Task: estimate the SevenNet-l3i5 (machine-learned potential) result for Hf1 O4 Sn1 in C2/m.
Answer: G$_{VRH}$ 44.70 GPa, isotropic Young's modulus in the Voigt–Reuss–Hill (VRH) scheme 123.0 GPa, Poisson's ratio (Hill) 0.375, longitudinal wave velocity of the polycrystalline aggregate 5.639 km/s, v$_{t}$ (polycrystal) 2.520 km/s and Debye temperature from elastic wave velocities 349.5 K

Task: estimate the DFT (PBE) result for ordered GaSb$_{0.25}$As$_{0.75}$ in P$\bar{4}$3m.
Answer: G$_{VRH}$ 35.16 GPa, isotropic Young's modulus in the Voigt–Reuss–Hill (VRH) scheme 86.96 GPa, formation energy referenced to the F$\bar{4}$3m phases of GaSb and GaAs 24.55 meV atom⁻¹, Poisson's ratio (Hill) 0.237, hardness (Vickers, empirical estimate) 5.309 GPa and longitudinal wave velocity of the polycrystalline aggregate 4.454 km/s

Q: What does MACE-MPA-0+D3(BJ) (machine-learned potential) give for As2 In5 P2 Sb1 in I$\bar{4}$m2?
A: The G$_{VRH}$ is 21.35 GPa, the isotropic Young's modulus in the Voigt–Reuss–Hill (VRH) scheme is 57.25 GPa, the elastic tensor component C$_{11}$ is 93.97 GPa, the elastic tensor component C$_{12}$ is 34.62 GPa, the elastic tensor component C$_{13}$ is 51.30 GPa and the elastic tensor component C$_{33}$ is 76.17 GPa.

Q: What does DFT (PBEsol) give for Al1 Br1 N2 Sn1 in I$\bar{4}$m2?
A: The G$_{VRH}$ is 62.55 GPa, the isotropic Young's modulus in the Voigt–Reuss–Hill (VRH) scheme is 159.9 GPa, the elastic tensor component C$_{11}$ is 182.3 GPa, the elastic tensor component C$_{12}$ is 69.65 GPa and the elastic tensor component C$_{13}$ is 85.57 GPa.

Task: estimate the PET-MAD-S 1.6 (machine-learned potential) result for F1 H3 Hf2 Te2 in Fmmm.
Answer: G$_{VRH}$ 26.81 GPa, isotropic Young's modulus in the Voigt–Reuss–Hill (VRH) scheme 69.79 GPa, highest Gamma-point phonon wavenumber of the calculated cell 1824 1/cm, Poisson's ratio (Hill) 0.301, longitudinal wave velocity of the polycrystalline aggregate 3.978 km/s and v$_{t}$ (polycrystal) 2.121 km/s

Task: estimate the MACE-MPA-0 (machine-learned potential) result for Li1 Na1 Nb1 O6 Ta1 in R3.
Answer: G$_{VRH}$ 56.51 GPa, isotropic Young's modulus in the Voigt–Reuss–Hill (VRH) scheme 142.3 GPa, elastic tensor component C$_{11}$ 182.3 GPa, elastic tensor component C$_{12}$ 49.30 GPa, elastic tensor component C$_{13}$ 56.79 GPa and elastic tensor component C$_{33}$ 195.1 GPa

Q: What does SevenNet-0 (machine-learned potential) give for Al1 Ga1 N10 Sc8 in P$\bar{1}$?
A: The G$_{VRH}$ is 109.2 GPa, the isotropic Young's modulus in the Voigt–Reuss–Hill (VRH) scheme is 278.3 GPa, the highest Gamma-point phonon wavenumber of the calculated cell is 684.9 1/cm, the formation energy referenced to the C2/m phases of Sc$_{4}$AlN$_{5}$ and Sc$_{4}$GaN$_{5}$ is -1.210 meV atom⁻¹, the Poisson's ratio (Hill) is 0.275 and the longitudinal wave velocity of the polycrystalline aggregate is 8.842 km/s.

Q: What does DFT (PBEsol) give for Cd1 Ga3 In1 Mg1 O8 in R3m?
A: The G$_{VRH}$ is 61.14 GPa, the isotropic Young's modulus in the Voigt–Reuss–Hill (VRH) scheme is 162.8 GPa, the highest Gamma-point phonon wavenumber of the calculated cell is 689.2 1/cm, the formation energy referenced to the R$\bar{3}$m phases of Mg$_{2}$InGa$_{3}$O$_{8}$ and Cd$_{2}$InGa$_{3}$O$_{8}$ is 10.38 meV atom⁻¹, the Poisson's ratio (Hill) is 0.332 and the longitudinal wave velocity of the polycrystalline aggregate is 6.346 km/s.

Q: What does MACE-MPA-0 (machine-learned potential) give for Pb1 Si1 Zr2 in Pmn2$_{1}$?
A: The G$_{VRH}$ is 42.94 GPa, the isotropic Young's modulus in the Voigt–Reuss–Hill (VRH) scheme is 109.9 GPa, the Poisson's ratio (Hill) is 0.280, the longitudinal wave velocity of the polycrystalline aggregate is 4.169 km/s, the v$_{t}$ (polycrystal) is 2.303 km/s and the Debye temperature from elastic wave velocities is 275.1 K.

Q: What does SevenNet-0 (machine-learned potential) give for Ge1 Pb2 S2 Se2 Sn1 in Pm?
A: The G$_{VRH}$ is 11.53 GPa, the isotropic Young's modulus in the Voigt–Reuss–Hill (VRH) scheme is 30.76 GPa, the highest Gamma-point phonon wavenumber of the calculated cell is 221.9 1/cm, the Poisson's ratio (Hill) is 0.334, the longitudinal wave velocity of the polycrystalline aggregate is 2.722 km/s and the v$_{t}$ (polycrystal) is 1.360 km/s.

Q: What does MACE-MPA-0 (machine-learned potential) give for Ge1 P4 Si1 Zn2 in I$\bar{4}$?
A: The G$_{VRH}$ is 39.48 GPa, the isotropic Young's modulus in the Voigt–Reuss–Hill (VRH) scheme is 102.4 GPa, the highest Gamma-point phonon wavenumber of the calculated cell is 413.6 1/cm and the formation energy referenced to the I$\bar{4}$2d phases of ZnGeP$_{2}$ and ZnSiP$_{2}$ is -4.195 meV atom⁻¹.

Task: estimate the PBEsol+D3(BJ) result for ordered Mg$_{0.75}$Zn$_{0.25}$O in P$\bar{4}$3m.
Answer: G$_{VRH}$ 39.96 GPa, isotropic Young's modulus in the Voigt–Reuss–Hill (VRH) scheme 108.9 GPa and formation energy referenced to the F$\bar{4}$3m phases of ZnO and MgO -14.89 meV atom⁻¹

Q: What does SevenNet-l3i5 (machine-learned potential) give for Co1 Ir1 Ru2 in I4/mmm?
A: The G$_{VRH}$ is 91.56 GPa, the isotropic Young's modulus in the Voigt–Reuss–Hill (VRH) scheme is 248.6 GPa, the elastic tensor component C$_{11}$ is 358.0 GPa, the elastic tensor component C$_{12}$ is 261.7 GPa, the elastic tensor component C$_{13}$ is 251.2 GPa and the elastic tensor component C$_{33}$ is 368.4 GPa.

Task: estimate the PET-MAD-S 1.6+D3(BJ) (machine-learned potential) result for Cd3HgSeS3 in Pm.
Answer: G$_{VRH}$ 14.17 GPa, isotropic Young's modulus in the Voigt–Reuss–Hill (VRH) scheme 39.31 GPa, highest Gamma-point phonon wavenumber of the calculated cell 290.8 1/cm and formation energy referenced to the Pm phases of Cd$_{3}$HgSe$_{4}$ and Cd$_{3}$HgS$_{4}$ 9.065 meV atom⁻¹

Task: estimate the PET-OMat-S (machine-learned potential) result for ordered Sn$_{0.0625}$Si$_{0.3125}$Ge$_{0.625}$ in Imm2.
Answer: G$_{VRH}$ 44.83 GPa, isotropic Young's modulus in the Voigt–Reuss–Hill (VRH) scheme 108.3 GPa, highest Gamma-point phonon wavenumber of the calculated cell 418.6 1/cm and formation energy referenced to the Amm2 phases of Sn$_{3}$Ge$_{5}$ and Si$_{3}$Ge$_{5}$ 19.21 meV atom⁻¹

Q: What does DFT (PBEsol) give for ordered Sn$_{0.5}$Si$_{0.5}$O$_{2}$ in Pmmm?
A: The G$_{VRH}$ is 113.4 GPa, the isotropic Young's modulus in the Voigt–Reuss–Hill (VRH) scheme is 291.8 GPa, the Poisson's ratio (Hill) is 0.287, the longitudinal wave velocity of the polycrystalline aggregate is 8.123 km/s, the v$_{t}$ (polycrystal) is 4.441 km/s and the Debye temperature from elastic wave velocities is 681.0 K.

Task: estimate the PET-OMat-S (machine-learned potential) result for C1 Hf2 N2 Zr1 in I4mm.
Answer: G$_{VRH}$ 154.8 GPa, isotropic Young's modulus in the Voigt–Reuss–Hill (VRH) scheme 382.6 GPa, elastic tensor component C$_{11}$ 441.5 GPa, elastic tensor component C$_{12}$ 174.0 GPa, elastic tensor component C$_{13}$ 112.8 GPa and elastic tensor component C$_{33}$ 488.8 GPa

Q: What does r2SCAN meta-GGA give for ordered BaI$_{1.25}$Cl$_{0.75}$ in Pm?
A: The G$_{VRH}$ is 10.71 GPa, the isotropic Young's modulus in the Voigt–Reuss–Hill (VRH) scheme is 28.05 GPa, the highest Gamma-point phonon wavenumber of the calculated cell is 174.8 1/cm, the Poisson's ratio (Hill) is 0.309, the longitudinal wave velocity of the polycrystalline aggregate is 2.894 km/s and the v$_{t}$ (polycrystal) is 1.521 km/s.

Task: estimate the PET-OMat-S (machine-learned potential) result for Si4 Ti1 V1 in F222.
Answer: G$_{VRH}$ 119.8 GPa and isotropic Young's modulus in the Voigt–Reuss–Hill (VRH) scheme 286.5 GPa

Task: estimate the PET-MAD-S 1.6 (machine-learned potential) result for Cd2 Mg1 S3 Te1 Zn1 in Pm.
Answer: G$_{VRH}$ 17.65 GPa, isotropic Young's modulus in the Voigt–Reuss–Hill (VRH) scheme 47.85 GPa, highest Gamma-point phonon wavenumber of the calculated cell 325.6 1/cm, formation energy referenced to the Pm phases of Cd$_{2}$Zn$_{2}$S$_{3}$Te and Cd$_{2}$Mg$_{2}$S$_{3}$Te -20.66 meV atom⁻¹, Poisson's ratio (Hill) 0.356 and longitudinal wave velocity of the polycrystalline aggregate 4.233 km/s

Q: What does DFT (PBEsol) give for Au2 Ge2 Mg1 Ti1 in R3m?
A: The G$_{VRH}$ is 37.36 GPa, the isotropic Young's modulus in the Voigt–Reuss–Hill (VRH) scheme is 100.5 GPa, the elastic tensor component C$_{11}$ is 169.1 GPa, the elastic tensor component C$_{12}$ is 86.91 GPa and the elastic tensor component C$_{13}$ is 70.30 GPa.

Task: estimate the DFT (PBEsol) result for Cd3HgSTe3 in R3m.
Answer: G$_{VRH}$ 14.14 GPa, isotropic Young's modulus in the Voigt–Reuss–Hill (VRH) scheme 38.29 GPa, elastic tensor component C$_{11}$ 69.20 GPa, elastic tensor component C$_{12}$ 37.18 GPa, elastic tensor component C$_{13}$ 29.52 GPa and elastic tensor component C$_{33}$ 63.56 GPa

Q: What does PET-OMAD-S (machine-learned potential) give for As4 Ga7 Sb3 in R3?
A: The G$_{VRH}$ is 34.10 GPa, the isotropic Young's modulus in the Voigt–Reuss–Hill (VRH) scheme is 84.90 GPa, the elastic tensor component C$_{11}$ is 107.5 GPa, the elastic tensor component C$_{12}$ is 32.74 GPa, the elastic tensor component C$_{13}$ is 25.84 GPa and the elastic tensor component C$_{33}$ is 115.5 GPa.

Q: What does SevenNet-0+D3(BJ) (machine-learned potential) give for Ga1 In1 Se1 Te1 in P3m1?
A: The G$_{VRH}$ is 8.24 GPa, the isotropic Young's modulus in the Voigt–Reuss–Hill (VRH) scheme is 22.31 GPa, the elastic tensor component C$_{11}$ is 48.52 GPa, the elastic tensor component C$_{12}$ is 23.33 GPa, the elastic tensor component C$_{13}$ is 12.97 GPa and the elastic tensor component C$_{33}$ is 37.14 GPa.

Q: What does Stillinger-Weber (force field) give for S1 Se1 Te2 Zn4 in Pmm2?
A: The G$_{VRH}$ is 32.58 GPa, the isotropic Young's modulus in the Voigt–Reuss–Hill (VRH) scheme is 86.19 GPa, the highest Gamma-point phonon wavenumber of the calculated cell is 419.1 1/cm, the Poisson's ratio (Hill) is 0.323, the longitudinal wave velocity of the polycrystalline aggregate is 4.882 km/s and the v$_{t}$ (polycrystal) is 2.497 km/s.

Q: What does MACE-MPA-0 (machine-learned potential) give for Ba1 O6 Sr1 Ti1 Zr1 in Pmm2?
A: The G$_{VRH}$ is 71.84 GPa, the isotropic Young's modulus in the Voigt–Reuss–Hill (VRH) scheme is 181.1 GPa, the highest Gamma-point phonon wavenumber of the calculated cell is 744.2 1/cm, the Poisson's ratio (Hill) is 0.260, the longitudinal wave velocity of the polycrystalline aggregate is 6.399 km/s and the v$_{t}$ (polycrystal) is 3.643 km/s.

Task: estimate the EAM (force field) result for L12 Pd$_{3}$Au.
Answer: G$_{VRH}$ 41.51 GPa, isotropic Young's modulus in the Voigt–Reuss–Hill (VRH) scheme 115.7 GPa and ΔE$_{mix}$ vs. Fm$\bar{3}$m Au and Fm$\bar{3}$m Pd -29.40 meV atom⁻¹

Task: estimate the SevenNet-l3i5 (machine-learned potential) result for Co1 Hf1 Ni3 Si4 Zr1 in P2.
Answer: G$_{VRH}$ 55.91 GPa, isotropic Young's modulus in the Voigt–Reuss–Hill (VRH) scheme 152.9 GPa, highest Gamma-point phonon wavenumber of the calculated cell 485.9 1/cm, formation energy referenced to the C222 phases of Hf$_{2}$CoNi$_{3}$Si$_{4}$ and Zr$_{2}$CoNi$_{3}$Si$_{4}$ -0.613 meV atom⁻¹, Poisson's ratio (Hill) 0.367 and longitudinal wave velocity of the polycrystalline aggregate 5.966 km/s

Task: estimate the PET-OMat-S+D3(BJ) (machine-learned potential) result for Cl1 N1 Zn2 in R3m.
Answer: G$_{VRH}$ 13.03 GPa, isotropic Young's modulus in the Voigt–Reuss–Hill (VRH) scheme 35.80 GPa, elastic tensor component C$_{11}$ 133.6 GPa, elastic tensor component C$_{12}$ 66.03 GPa, elastic tensor component C$_{13}$ 13.59 GPa and elastic tensor component C$_{33}$ 49.09 GPa

Q: What does MACE-MPA-0 (machine-learned potential) give for zinc-blende CdSe in F-43m?
A: The G$_{VRH}$ is 12.49 GPa, the isotropic Young's modulus in the Voigt–Reuss–Hill (VRH) scheme is 33.83 GPa, the elastic tensor component C$_{11}$ is 47.67 GPa, the elastic tensor component C$_{12}$ is 34.30 GPa, the elastic tensor component C$_{44}$ is 18.95 GPa and the Poisson's ratio (Hill) is 0.354.
In the lab, CdSe (F-43m) shows a Young's modulus of 53 GPa (film, on GaSb (211)B substrate, nanoindentation). In the lab, CdSe (P63mc) shows a shear modulus of 15 GPa (polycrystal, 298 K) and a Poisson's ratio of 0.37.

Q: What does r²SCAN+D3(BJ) give for TlAg in Pm-3m?
A: The G$_{VRH}$ is 1.93 GPa, the isotropic Young's modulus in the Voigt–Reuss–Hill (VRH) scheme is 5.72 GPa and the Poisson's ratio (Hill) is 0.483.

Task: estimate the MACE-MPA-0 (machine-learned potential) result for MnFeS2O8 in C2/m.
Answer: G$_{VRH}$ 28.96 GPa, isotropic Young's modulus in the Voigt–Reuss–Hill (VRH) scheme 74.34 GPa, highest Gamma-point phonon wavenumber of the calculated cell 1136 1/cm, formation energy referenced to the Cmcm phases of MnSO$_{4}$ and FeSO$_{4}$ 3.942 meV atom⁻¹, Poisson's ratio (Hill) 0.283 and longitudinal wave velocity of the polycrystalline aggregate 5.404 km/s